DFT results

Task: estimate the PET-MAD corrected by r²SCAN+rVV10, by classical dynamics at 300 K result for Cs2Ag3TeBr3 (P2_1, monoclinic) (temperature: 800).
Answer: linear thermal expansion coefficient at room temperature from molecular dynamics with a DFT-corrected potential 36.1 ppm/K